We ran GGA-PBE on a neutral Ga vacancy (site 1 of 3) in a sheet of GaSe (36-atom cell) (remark: doubtful) and found that its work function is 5.38 eV. When a slab model of the (10-10) surface of In<sub>5</sub>Mg (~10 Å thick ({11-20} of the parent hexagonal lattice), outermost In replaced by Al) is calculated with r2SCAN+D3(BJ)-ATM, the work function is 3.97 eV. We ran r²SCAN on the (100) surface of PtPdGeSi (space group Pmn21) (3.6 Å film) (remark: doubtful) and found that its work function is 4.95 eV. We ran GGA-PBE on a slab model of the (10-10) surface of Ge<sub>2</sub>MoW (approx. thickness 8 Å, Si instead of the outermost Ge) and found that its work function is 4.34 eV. Experimentally, Pd (Fm-3m) has a work function of 5.12 eV (given as chemical potential of solid metal). We ran PW91 on the hexagonal close-packed palladium (10-10) surface (film thickness 4.7 Å) and found that its work function is 5.29 eV. We ran GGA-PBE on a Br atom occupying a Te lattice site (site 2 of 3) in a sheet of Bi<sub>2</sub>Sb<sub>2</sub>Se<sub>3</sub>Te<sub>3</sub> (substitution level 1/6) (remark: doubtful) and found that its work function is 4.53 eV. When the CrN<sub>2</sub>Ti (110) surface (space group #123) (film thickness 6.2 Å) is calculated with GGA-PBE, the work function is 3.34 eV. When the full-Heusler Co<sub>2</sub>MnSi (110) surface (film thickness 7.9 Å) is calculated with GGA-PBE, the work function is 4.57 eV.